otherwise clean silicon (001)-(2×1) surface, reaction GaCH3* → Ga* + CH3* (decomposition of an adsorbed fragment; the group's CH3 moves to a surface Si atom that is two bonds from its site) bridging the two atoms of one dimer (Si and Si), 2.36 nm² cell; transition-state theory on rev-vdW-DF2//r2SCAN+rVV10 (remark: r2SCAN+rVV10 missed its lab check on barriers; the surface rearranged as it relaxed); log10 kIS→TS (k in s⁻¹, IS = start of the path) at 400 °C 6.4; log10 kIS→TS (k in s⁻¹, IS = start of the path) at 600 °C 7.8; log10 kIS→TS (k in s⁻¹, IS = start of the path) at 800 °C 8.7; log10 kIS→TS (k in s⁻¹, IS = start of the path) at 1000 °C 9.3
amorphous SiO2 surface bearing 4.1 OH per square nanometer, etch step (*O)3SiF + HCl(g) + H2O(g) → (*O)2SiClF + *OH + H2O(g) (HCl breaking the Si-O back bond, with H2O as the proton's relay), at the Si that starts bonded to F at 1.58, O at 1.60, O at 1.61 and O at 1.63 Å, whose 1.63 Å bond breaks, 1.45 nm² cell; transition-state theory on r2SCAN+rVV10 (remark: this method missed its lab check on barriers; a lower path may exist; one patch of a glass that a learned potential made; one site of one small amorphous model; the reference surface relaxed to a lower form; the surface is metastable, as it has a lower form); decadic logarithm of the barrier-crossing rate constant in s⁻¹ from the adsorbed state at 25 °C -7.9; decadic logarithm of the barrier-crossing rate constant in s⁻¹ from the adsorbed state at 250 °C 1.0; decadic logarithm of the barrier-crossing rate constant in s⁻¹ from the adsorbed state at 600 °C 5.8
clean Si(001)-2×1, reaction SiH3Cl(g) → SiH2Cl* + H* (dissociative adsorption) at the two atoms of one dimer (bare Ge and bare Ge), 2.36 nm² cell; transition-state theory on rev-vdW-DF2//r2SCAN+rVV10 (remark: r2SCAN+rVV10 missed its lab check on barriers); log k (base 10, s⁻¹) referenced to the adsorbed state, T = 800 °C 8.9; log k (base 10, s⁻¹) referenced to the adsorbed state, T = 1000 °C 9.3
bare monoclinic HfO2(-111), reaction ZrCl4 → ZrCl3* + Cl* (dissociative adsorption), 1.31 nm² cell; transition-state theory on ωB97M-V//r2SCAN+rVV10 (remark: r2SCAN+rVV10 missed its lab check on barriers); log k (base 10, s⁻¹) referenced to the adsorbed state, T = 100 °C 6.5; log k (base 10, s⁻¹) referenced to the adsorbed state, T = 200 °C 7.8; log k (base 10, s⁻¹) referenced to the adsorbed state, T = 300 °C 8.7; log k (base 10, s⁻¹) referenced to the adsorbed state, T = 400 °C 9.3